Calculated properties

reduced-density amorphous InGaZnO4 (ρ = 5.53 g cm⁻³), Zn atom (neighbours O at 1.87 and 1.98 Å; nearest metal Ga at 2.96 Å; 1.67 Å from the defect) with the most spin in its sphere at an O vacancy (charge +1; the missing O was bonded to 2 In, 1 Ga and 1 Zn; nearest metals Zn at 1.7 Å, Ga at 1.9 Å, In at 2.3 Å, In at 2.7 Å and Zn at 3.8 Å)
functional: HSE06 on r2SCAN geometries
remark: a learned potential made the glass; this form is never the stable one in HSE06
l = 0 component of the spin population in the atom's PAW augmentation sphere: 0.099 electrons
p component of the local spin magnetization in the PAW sphere: 0.070 electrons
d-orbital spin population in the atom's PAW sphere: -0.004 electrons